Calculated properties

crystal  symmetry  theory  net magnetization [Bohr magnetons per atom]
Li4O  P21/m  r²SCAN  0.00